DFT results

[PET-OMat-S (machine-learned potential)] Zr2IrPt3Si4 (space group P-4m2): E_form = -0.93 eV/atom
[MACE-MPA-0 (machine-learned potential)] WPt₃ (space group No. 123): E_form = -0.23 eV/atom
[HSE06] MoZrTi2O8 (space group P422) (remark: doubtful: it includes the strain energy of another functional's geometry): E_form = -2.91 eV/atom
[rMS-RPBEl] InTeBr (space group No. 12) (remark: doubtful: it includes the strain energy of another functional's geometry): E_form = -0.49 eV/atom
[RPA@r2SCAN] HfCuSi (space group No. 194): E_form = -0.48 eV/atom
[HSE06] ZrCuSi (space group P63/mmc): E_form = -0.68 eV/atom
[r2SCAN+rVV10] Ba₂PtAl (space group No. 160) (remark: doubtful: it includes the strain energy of another functional's geometry): E_form = -0.63 eV/atom
[PBEsol] Be₂CuScTe₄ (space group No. 39): E_form = -0.42 eV/atom